Zn₂Ge₂P₃Sb [No. 5]; HSE06; energy of formation -0.18 eV per atom
Fe₂Co₃Ni [No. 99]; BLYP (remark: doubtful: it includes the strain energy of another functional's geometry); energy of formation 0.03 eV per atom
NaGaAsH [No. 156]; PET-OMAD-S (machine-learned potential); energy of formation -0.33 eV per atom
Pt₃Zn₂Al [No. 65]; PET-OMat-S (machine-learned potential); energy of formation -0.70 eV per atom
Pb₂GeSn [No. 115]; r2SCAN+rVV10; energy of formation 0.24 eV per atom
ZnIn₂Te₄ (zinc indium telluride) [No. 160]; SevenNet-l3i5+D3(BJ) (machine-learned potential); energy of formation -0.25 eV per atom
Ir₂CuPtAl₄ [No. 21]; PBEsol; energy of formation -0.78 eV per atom
Nb₂Mo₂CN₃ [No. 10]; HSE06 (remark: doubtful: it includes the strain energy of another functional's geometry); energy of formation -0.70 eV per atom
CsLiSnS₂ [No. 12]; PET-OMAD-S (machine-learned potential); energy of formation -1.00 eV per atom
CuAl2 [Immm]; RPA@r2SCAN (remark: doubtful: it includes the strain energy of another functional's geometry); energy of formation -0.05 eV per atom [experimental value: CuAl2 (θ, I4/mcm): formation enthalpy -40.2 kJ/mol]
La2Rh3Ni [R-3m]; MACE-MPA-0 (machine-learned potential); energy of formation -0.65 eV per atom
MgZn₄SSe₄ [No. 119]; LDA (remark: doubtful: it includes the strain energy of another functional's geometry); energy of formation -0.79 eV per atom
MgAl₂Te₄ [No. 97]; PET-OMAD-S (machine-learned potential); energy of formation -0.40 eV per atom
Hf₂Nb₂CN₂ [No. 44]; r2SCAN+SOC; energy of formation -1.19 eV per atom
Zn₄Se₂STe [No. 6]; BEEF-vdW (remark: doubtful: it relaxed to a cell whose proportions differ from the given one's by over 8%); energy of formation -0.51 eV per atom
LiZn₂GaSe₄ [No. 121]; SCAN (remark: doubtful: it includes the strain energy of another functional's geometry); energy of formation -0.89 eV per atom